{"compound": "La₂Ni₉Al", "space_group": "#65", "system": "double counting: fixed, kelvin: 600, wavelength: 633", "method": "r²SCAN+DMFT at 600 K with a fixed double counting, paramagnetic, from the conductivity under 0.5 eV", "DMFT plasma frequency from the optical conductivity below 0.5 eV [eV]": 4.21}